DFT results

PBEsol ΔSCF on r²SCAN+rVV10 geometries run on bare Ru(0001) surface, S atom (bonded to H and C, and to 2 Ru of the surface) of intact adsorbed EtSH, 0.99 nm⁻² coverage (remark: not checked against measurements; at best metastable, as a reacted form is lower) finished: core-level S 2p3/2 binding-energy shift (relative to S bonded to H and C in gaseous EtSH, after adding the adsorbate-free surface's work function) = -0.02 eV
rev-vdW-DF2 run on single O-for-N substitution at an inner site of unsupported monolayer MoSi₂N₄ (remark: depends on the cell's size; such values missed their lab check) finished: transition level above valence band (0/-1) = 1.87 eV, transition level below conduction band (0/-1) = -0.11 eV, transition level relative to the vacuum level (0/-1) = -3.71 eV
ωB97M-V/SMD//B3LYP-D4 with no outer waters run on aqueous HO2⁻, singlet, protonated at O; ligand, in any protonation state: peroxide finished: intrinsic atomic orbital charge on the most negative donor atom = -0.85 e, intrinsic atomic orbital charge on the most positive H = 0.394 e
r²SCAN+rVV10//rev-vdW-DF2 run on dissociation of adsorbed C₂H₅ into adsorbed C₂H₄ and H on Rh(211) (remark: the same calculation in rev-vdW-DF2 missed its lab check; the slab's lower magnetic state isn't used) finished: activation barrier from the adsorbed reactant = 0.13 eV